Simulation summary

Q: What does PET-OMat-S (machine-learned potential) give for Ca₃VO₄ (space group Cmmm) (remark: not the ground state)?
A: The elastic Debye temperature is 645.3 K.

Task: estimate the MACE-MPA-0 (machine-learned potential) result for Sr2CdPAs (space group P21/m).
Answer: elastic Debye temperature 210.6 K

Q: What does GGA-PBEsol give for CoPdSi (space group F-43m)?
A: The elastic Debye temperature is 398.9 K.

Q: What does MACE-MPA-0 (machine-learned potential) give for Ca₄CdCuO₆ (space group C2/m)?
A: The elastic Debye temperature is 437.9 K.